Simulation summary

gaseous CF3OH⁺, doublet, cation of: trifluoromethanol
functional: ωB97X-D3(BJ)
energy of zero-point vibrations: 0.699 eV
lowest harmonic vibrational wavenumber: 33 cm^-1
max. harmonic vib. freq.: 3472 cm^-1